Calculated properties

PET-OMat-S (machine-learned potential) predicts that tetragonal LuLaP$_{2}$ [P4/mmm] has a shear modulus (Hill average) of 49.25 GPa, a Young's modulus (Hill average) of 121.8 GPa, an elastic constant C11 of 138.4 GPa, an elastic constant C12 of 66.01 GPa, an elastic constant C13 of 25.84 GPa and an elastic constant C33 of 180.4 GPa.
MACE-MPA-0 (machine-learned potential) gives UGeS [P4/nmm] a shear modulus (Hill average) of 67.35 GPa, a Young's modulus (Hill average) of 160.3 GPa, an elastic constant C11 of 175.5 GPa, an elastic constant C12 of 95.38 GPa, an elastic constant C13 of 25.18 GPa and an elastic constant C33 of 151.6 GPa.
LDA predicts that rhombohedral SnSe$_{2}$ [R-3m] (same cell size and shape as ZrSe$_{2}$) has a shear modulus (Hill average) of 18.42 GPa, a Young's modulus (Hill average) of 47.41 GPa, an elastic constant C11 of 119.3 GPa, an elastic constant C12 of 40.06 GPa and an elastic constant C13 of 19.55 GPa.
MEAM (force field) predicts that tetragonal Co$_{5}$Cr [P4/mmm] has a shear modulus (Hill average) of 71.42 GPa, a Young's modulus (Hill average) of 191.0 GPa, an energy relative to the Cmmm structure of -6.75 meV/atom, a Poisson's ratio (Hill average) of 0.337, a longitudinal speed of sound in a polycrystal of 5.810 km/s and a transverse speed of sound in a polycrystal of 2.881 km/s.
PET-OMAD-S (machine-learned potential) predicts that tetragonal AgTaHf [P4/nmm] has a shear modulus (Hill average) of 51.18 GPa, a Young's modulus (Hill average) of 136.2 GPa, an elastic constant C11 of 170.7 GPa, an elastic constant C12 of 119.0 GPa, an elastic constant C13 of 110.2 GPa and an elastic constant C33 of 188.4 GPa.
PET-OMat-S (machine-learned potential) gives GaAlB2As4 [Ima2] a shear modulus (Hill average) of 55.18 GPa, a Young's modulus (Hill average) of 136.3 GPa, a highest zone-centre vibration of the computed cell of 619.9 cm⁻¹, an energy relative to the Amm2 order of 13.96 meV/atom, a Poisson's ratio (Hill average) of 0.235 and a Vickers hardness (empirical estimate) of 8.332 GPa.
PET-OMat-S (machine-learned potential) predicts that Al3CoNi [P3m1] (on the lattice of Al3NiPt) has a shear modulus (Hill average) of 61.87 GPa, a Young's modulus (Hill average) of 150.1 GPa, an elastic constant C11 of 165.6 GPa, an elastic constant C12 of 52.58 GPa, an elastic constant C13 of 40.75 GPa and an elastic constant C33 of 184.4 GPa.
PET-OMat-S (machine-learned potential) gives PtMoO4 [P2/c] a shear modulus (Hill average) of 82.95 GPa, a Young's modulus (Hill average) of 218.7 GPa, a Poisson's ratio (Hill average) of 0.318, a longitudinal speed of sound in a polycrystal of 6.014 km/s, a transverse speed of sound in a polycrystal of 3.107 km/s and an elastic Debye temperature of 459.7 K.